With r2SCAN+rVV10, we obtain for the etch step (*O)2Si(OH)2 + HF(g) → (*O)SiF(OH)2 + *OH (HF breaking the Si-O back bond; once the site has reacted with 1 H2O) on amorphous SiO₂ surface with a coverage of 4.1 OH/nm² (initial d(Si-O) = 1.61, 1.63, 1.63, 1.63 Å at the reacting Si, 1.63 Å bond broken, cell area 1.45 nm²) (remark: one patch of a glass that a learned potential made; one site of one small amorphous model; the surface is metastable, as it has a lower form) a length of the newly formed Si–F bond in the product of 1.59 Å and a length of the newly formed O–H bond in the product of 0.96 Å.